DFT results

Compound, Symmetry, System, Functional, Remark, Surface energy [J/m2]
GaAl2P3, P31m, "(10-10) slab, 5.8 Å film", HSEsol, doubtful: it includes the strain energy of another functional's geometry, 1.0